With HSE06, we obtain for Pd₂Nb [Immm] (at 12 GPa) an electronic density of states near the Fermi level (within about 0.2 eV) of 0.462 states/eV per atom and a mean carrier speed at the Fermi energy of 7.183 10⁵ m/s.
With SCAN, we obtain for Mg3Ag2P2Se [P4/mmm] an electronic density of states near the Fermi level (within about 0.2 eV) of 0.373 states/eV per atom.
With WC, we obtain for TaW [Cmm2] an electronic density of states near the Fermi level (within about 0.2 eV) of 0.723 states/eV per atom.
With rev-vdW-DF2, we obtain for AgCo₄WNb₂ [Pmmm] an electronic density of states near the Fermi level (within about 0.2 eV) of 0.944 states/eV per atom.